Simulation summary

| crystal | space group | system | theory | mean lattice constant a (of the host's cell) [Å] |
|---|---|---|---|---|
| titanium nitride | No. 225 | ordered alloy with O on 1 of 8 N sites, neutral Ti8N7O cell of symmetry Fm-3m | RPBE | 4.284 |
| copper | No. 225 | ordered alloy with Sb on 1 of 16 Cu sites, Cu15Sb (charge state 0, space group Im-3m) | RPBE | 3.745 |